Calculated properties

rock-salt SnAs (Fm-3m), at 3 GPa by DFT-PBEsol → bulk modulus K 88 GPa
La2Sc2Sn2N (I4/mmm) by DFT-HSE06 → bulk modulus K 78 GPa
tetragonal PtLaBN (#129) by MACE-MPA-0 (machine-learned potential) → bulk modulus K 141 GPa
tetragonal CoFeSi2 (#123) by DFT-HSE06 → bulk modulus K 221 GPa
Ti3Si3Mo2Ru4 (I4/mmm) by DFT-PBEsol → bulk modulus K 246 GPa
cubic AlZnAuSc (#216) by DFT-HSE06 → bulk modulus K 107 GPa
monoclinic RhIn2Cu3O6 (#12) by PET-OMAD-S (machine-learned potential) → bulk modulus K 142 GPa
rhombohedral Ru2W3Ta2 (#166) by DFT-PBEsol → bulk modulus K 289 GPa
B2 VRu (Pm-3m) by DFT-PBEsol → bulk modulus K 277 GPa
orthorhombic W3Mo2C5 (#38) by MACE-MPA-0 (machine-learned potential) → bulk modulus K 434 GPa
tetragonal Ga3PtBa (#107) by DFT-PBEsol → bulk modulus K 72 GPa
rhombohedral Zr3CN (#148) by DFT-PBEsol → bulk modulus K 198 GPa
Zr4C3O (Pm-3m) by MACE-MPA-0 (machine-learned potential) → bulk modulus K 261 GPa
monoclinic CrTiZr2Hf2N6 (#5) by DFT-PBEsol (remark: not the ground state) → bulk modulus K 268 GPa
rhombohedral LaCsTe2 (#160) by DFT-PBEsol → bulk modulus K 26 GPa
tetragonal InAuAg2 (#123) by DFT-HSE06 → bulk modulus K 94 GPa
AuGaSTe (Cc) by MACE-MPA-0+D3(BJ) (machine-learned potential) → bulk modulus K 31 GPa
monoclinic Bi6Y3LuLa2 (#12) by MACE-MPA-0 (machine-learned potential) → bulk modulus K 50 GPa
tetragonal Pt3Hf2Sc (#123) by DFT-PBEsol → bulk modulus K 157 GPa
cubic Mo3Ta5 (#229) by EAM (force field) → bulk modulus K 210 GPa
orthorhombic Hf4CN (#65) by DFT-PBEsol → bulk modulus K 196 GPa
rhombohedral rubidium azide (#166) by PET-OMAD-S (machine-learned potential) → bulk modulus K 16 GPa [measured: RbN3 (I4/mcm): bulk modulus 24 GPa]
orthorhombic WNb2CN2 (#38) by PET-OMat-S (machine-learned potential) → bulk modulus K 326 GPa
monoclinic BiLa3O3 (#12) by MACE-MPA-0 (machine-learned potential) → bulk modulus K 74 GPa